Calculated properties

* Na₂FeReO₆ (R3̄, rhombohedral): r2SCAN+U enthalpy of formation -1.91 eV/atom
* Ta₂WZn (P4/mmm, tetragonal): r²SCAN enthalpy of formation -0.05 eV/atom
* W3MoTe8 (P-6m2): r2SCAN+rVV10 enthalpy of formation -0.14 eV/atom
* ZrNi₂Zn₂₀ (Fd3̄m, cubic): r²SCAN enthalpy of formation -0.20 eV/atom
* Fr2SnTeSe2 (C2/m): r2SCAN+rVV10 enthalpy of formation -0.99 eV/atom
* Sc₃Sn₂ (P4/mbm, tetragonal): r²SCAN enthalpy of formation -0.63 eV/atom
* Gd₃ReO₈ (P2₁/c, monoclinic): r²SCAN enthalpy of formation -3.07 eV/atom
* Hf₄In₂BN (P3̄m1, trigonal): r²SCAN enthalpy of formation -0.83 eV/atom
* molybdenum trichloride oxide (MoOCl₃) (P2₁/c, monoclinic): r2SCAN+U+rVV10 enthalpy of formation -1.24 eV/atom; vs experimental value: MoOCl3 (phase not stated): formation enthalpy = -623.08 kJ/mol
* Ca2Mg3Pd2 (C2/m): r²SCAN enthalpy of formation -0.52 eV/atom
* Zr₃V₃C (Fd3̄m, cubic): r²SCAN enthalpy of formation -0.23 eV/atom
* In₃NpCl₇ (Cm, monoclinic): r2SCAN+U enthalpy of formation -1.48 eV/atom
* Sr2Au3Ge5 (Ibam): r²SCAN enthalpy of formation -0.46 eV/atom
* YPd₃Zn₉ (C2/m, monoclinic): r²SCAN enthalpy of formation -0.41 eV/atom
* CeCuF₅ (C2/c, monoclinic): r²SCAN enthalpy of formation -3.25 eV/atom
* C₈H₁₄N₆S₂Zn (P1̄, triclinic): r2SCAN+rVV10 enthalpy of formation -0.09 eV/atom
* K₂Y₂PuS₆ (C2/m, monoclinic): r2SCAN+rVV10 enthalpy of formation -2.07 eV/atom
* Ba₂RhPtGa₆ (R3̄m, rhombohedral): r²SCAN enthalpy of formation -0.65 eV/atom
* C₁₀H₆Te₂ (P1̄, triclinic): r2SCAN+rVV10 enthalpy of formation 0.19 eV/atom
* RhPtCuGa (F4̄3m, cubic): r²SCAN enthalpy of formation -0.49 eV/atom
* Rb₂CdP₂S₆ (P2₁/c, monoclinic): r2SCAN+rVV10 enthalpy of formation -0.89 eV/atom
* TaRuAs (P6̄m2, hexagonal): r²SCAN enthalpy of formation -0.39 eV/atom
* CaIrGa₃Al (Pmma, orthorhombic): r²SCAN enthalpy of formation -0.57 eV/atom
* KNaPuSe₃ (P2₁/m, monoclinic): r2SCAN+rVV10 enthalpy of formation -1.52 eV/atom
* YPtSn3 (Cmmm): r²SCAN enthalpy of formation -0.59 eV/atom
* Ba2Zn3Ge (Fmmm): r²SCAN enthalpy of formation -0.38 eV/atom
* C₂₆H₂₈CoN₂O₁₀ (P1̄, triclinic): r2SCAN+rVV10 enthalpy of formation -0.36 eV/atom
* K₂Nb₃Br₉ (C2/m, monoclinic): r2SCAN+rVV10 enthalpy of formation -1.34 eV/atom
* C8H2N10O9 (Fdd2): r2SCAN+rVV10 enthalpy of formation 0.05 eV/atom
* SrThN₂ (P6₃/mmc, hexagonal): r²SCAN enthalpy of formation -1.51 eV/atom
* CaNiPtGe₂ (I4̄m2, tetragonal): r²SCAN enthalpy of formation -0.67 eV/atom
* Cr₅Ir₆Si (Immm, orthorhombic): r²SCAN enthalpy of formation -0.38 eV/atom